{"formula": "m-hafnium dioxide", "case": "Se_O, defect charge +2, O site with CN = 3, host d(O–Hf) = 2.04–2.14 Å", "xc": "r²SCAN", "remark": "such values missed their lab check", "O 1s XPS binding energy shift from the pristine host (initial-state approximation, one atom 2.3 Å away from the defect center) [eV]": 2.08, "O 1s XPS binding energy shift from the pristine host (initial-state approximation, one atom 2.5 Å away from the defect center) [eV]": 0.64, "O 1s XPS binding energy shift from the pristine host (initial-state approximation, one atom 2.7 Å away from the defect center) [eV]": 0.67, "initial-state O 1s BE shift vs. pristine bulk (one atom at 2.8 Å from the defect center, lower-valued of 2 distinct environments there) [eV]": 0.43, "initial-state O 1s core-level shift (CLS, binding-energy scale) from pristine bulk for one atom in the shell 2.8 Å from the defect center, higher in value of the shell's 2 site classes [eV]": 0.60, "O 1s core-electron binding energy shift ΔCEBE referenced to defect-free bulk (initial-state model, mean of 2 atoms at a distance of 2.9 Å from the defect centre) [eV]": 0.52}